r2SCAN predicts that Ba6PdPt2Au intermetallic (space group R3, no. 146) has a mean Bader basin volume V_Bader of Ba of 36.7 Å^3, a mean Bader basin volume V_Bader of Pd of 44.8 Å^3, a mean Bader basin volume V_Bader of Pt of 45.7 Å^3 and a mean Bader basin volume V_Bader of Au of 48.2 Å^3.
r2SCAN predicts that La2ZnGa3 intermetallic (space group Fmmm, no. 69) has a V/N of 23.9 A^3/atom.
r2SCAN predicts that Au5Zn (space group Cmmm) has an EFG tensor eigenvalue Vzz for Zn of 1.11 ×10²¹ V/m², an electric field gradient asymmetry η at the zinc nucleus of 0.24, an absolute value of the nuclear quadrupole coupling constant of zinc of 3.26 MHz and a highest nuclear quadrupole resonance frequency of zinc of 0.968 MHz.
HSE06 gives MgInF3 (space group C2/m) a theoretical electronic band gap of 2.89 eV.
r2SCAN gives CrRu5Ga4 intermetallic (space group P4/mmm, no. 123) a bulk modulus of 227 GPa.
r²SCAN+rVV10 gives Br6 Fr2 Po1 (space group Fm-3m, no. 225) an E_hull of 0.0 meV per atom, a volumetric mass density of 5.59 g/cm3 and a ΔEf with SOC of -1.255 eV atom⁻¹.
r2SCAN gives La2SbS5 (space group Pbam) a perceptual lightness L* of 63, a color coordinate a* of -1, a b* (CIELAB color) of -1 and a CIE 1976 a,b chroma of 2.
r2SCAN predicts that RaRhIrO6 (space group P312) has an E_form of -1.36 eV atom⁻¹.
r2SCAN gives SrAu2In intermetallic (space group P63/mmc, no. 194) an E_form of -0.64 eV atom⁻¹.
r²SCAN+rVV10 predicts that LaAgTe2 (lanthanum silver telluride) (space group P2/m, no. 10) has a modulus of elasticity in shear of 13.8 GPa, a Young modulus of 37.0 GPa, a Poisson's ratio ν of 0.34, a volumetric mass density of 6.24 g/cm3, a hydrostatic bulk modulus of 38.2 GPa and an elastic anisotropy index Aᵁ of 1.5.
r2SCAN gives BaMg5Al2 intermetallic (space group Immm, no. 71) a spectral width of the hyperbolic regime of 0.00 eV and an interband ε2 averaged over 800–2500 nm of 27.
r2SCAN gives Rh2Pt9Au intermetallic (space group P4/mmm, no. 123) a Rh 4d PDOS at EF (states/eV/Rh atom) of 1.59, a Pt 5d PDOS at EF (states/eV/Pt atom) of 1.04 and an Au 5d PDOS at EF (states/eV/Au atom) of 0.37.